* reaction Ir(C2H4)2(acac)* → Ir(C2H4)2* + acac* on Ir(211) precovered with 6.6 CH3 per nm², 1.82 nm² cell, acac: acetylacetonate: rev-vdW-DF2 (remark: the barrier may be far too high, as the path may not begin at the reactant's lowest pose; DFT didn't follow the whole path) Ir-O distance in the transition state (breaking bond) 2.37 Å, magnitude of the transition state's imaginary frequency (rigid slab) 58 cm-1, net Bader charge on the adsorbate in the transition state -0.12 e, zero-point correction to the forward barrier -0.05 eV